First-principles data

monoclinic CuP2 (110) (P2_1/c, no. 14), film thickness 7.1 Å / DFT-PBEsol / work function Φ: 4.7 eV
FeNi3S4, isolated sheet / DFT-PBE / work function Φ: 4.9 eV
hexagonal BaSi2 (11-20) (P6/mmm, no. 191), film thickness 16.4 Å / r²SCAN+SOC / work function Φ: 3.1 eV
cubic Ni2AuBi (110) (Fm-3m, no. 225), film thickness 8.9 Å / DFT-PBE / work function Φ: 4.4 eV
In, slab model of the (001) surface, film thickness ~11 Å / DFT-PBEsol / work function Φ: 4.1 eV
InAs, (001) film, about 14 Å thick, with Bi for the outermost As / DFT-PBEsol / work function Φ: 4.5 eV
orthorhombic PdNiGe2 (100) (Pmn2_1, no. 31), film thickness 7.0 Å / DFT-PBEsol / work function Φ: 4.6 eV
rock-salt ZnO (110) (Fm-3m, no. 225), film thickness 7.7 Å / DFT-PBE / work function Φ: 5.0 eV; vs experiment: ZnO (P63mc): work function 4.6 eV (catalyst support, n-type)
monoclinic MoReS4 (Pm, no. 6), isolated sheet, N = 2 layers / LDA+SOC / work function Φ: 4.7 eV
rock-salt HfN (Fm-3m), (001) surface, 15.9 Å film / DFT-PBEsol / work function Φ: 2.4 eV; vs experiment: HfN (Fm-3m): work function 3.7 eV
tetragonal SrSi2 (110) (I4_1/amd, no. 141), film thickness 7.7 Å / DFT (LDA) / work function Φ: 3.6 eV
CdCl2-type CoCl2, isolated sheet, N = 4 layers / vdW-DF-cx / work function Φ: 6.1 eV